Computed values

Compound & Space group & System & Method & WF [eV] \\
\hline
C15 Cr$_{2}$Ti & - & (3 1 1) surface, no spin & r2SCAN & 4.1 \\
In$_{2}$Rh$_{3}$S$_{2}$ shandite & - & (0001) surface & r2SCAN+rVV10 & 4.8 \\
In$_{3}$Se$_{4}$ & I-42m & (1 1 0) surface & r2SCAN+rVV10 & 4.9 \\
Ti$_{3}$P & P4$_{2}$/n & (1 0 0) surface & r2SCAN & 3.5 \\
Co$_{2}$FeSc & Fm-3m & (3 3 1) surface & r2SCAN & 3.8 \\
Ga$_{4}$Au$_{3}$Sr & P4/mmm & (1 1 2) surface & r2SCAN & 4.0 \\
PtAgO$_{2}$ & P2/m & (1 0 -2) surface & r2SCAN & 6.1 \\
RhZr$_{3}$O & Cmcm & (1 3 0) surface & r2SCAN+rVV10 & 3.9 \\
Sr3AgZn & P21/m & (10-1) surface & PBEsol & 2.8 \\
PtFe$_{2}$ & I4/mmm & (1 0 1) surface & r2SCAN & 4.3 \\
Zr$_{2}$CS MAX phase & - & (10-10) surface & r2SCAN & 3.4 \\
LaTe$_{5}$ & Cmcm & (0 8 1) surface & r2SCAN+D4 & 5.5 \\
Zr2TaC2 & C2/c & (131) surface & r2SCAN & 3.7 \\
Re$_{2}$BiO$_{6}$ & C2/c & (1 1 0) surface & r2SCAN & 4.6 \\
Ta4W & I4/m & (121) surface & PBEsol & 4.8 \\
HfSc$_{2}$Se$_{4}$ & Cmmm & (0 1 0) surface & r2SCAN & 4.1 \\
MgPt7Ge2 & I4/mmm & (114) surface & r2SCAN & 5.0 \\
Hf2S & P63/mmc & (0001) surface & r2SCAN & 4.9 \\
CdEr$_{4}$S$_{2}$ & Cmcm & (0 2 3) surface & r2SCAN & 3.1 \\
NdRu2B2 & Fddd & (111) surface & r2SCAN & 3.1 \\
Tb$_2$RhAl$_3$ & No. 166 & (01$\bar{1}$2) slab & r2SCAN & 3.5 \\
PdSmSb$_{2}$ & P4/nmm & (1 0 3) surface & r2SCAN & 4.2 \\
CoFe$_{6}$ & R-3m & (10-17) surface & r2SCAN & 4.9 \\
BeNi$_{3}$Sc$_{2}$ & R-3m & (10-17) surface, no spin & r2SCAN & 3.4 \\